We ran BEEF-vdW on tetragonal Y8CuAu5Zn2 (I4/mmm) (remark: doubtful: it includes the strain energy of another functional's geometry) and found that its formation energy referenced to the P4/mmm phases of Y4Au3Zn and Y4Cu3Zn is -0.306 meV atom⁻¹.